Calculated properties

[PBEsol] palladium metaarsenate (PdAs2O6) (space group P-31m, trigonal), (11-20) facet, thickness t = 4.9 Å: E_vac − E_VBM = 7.42 eV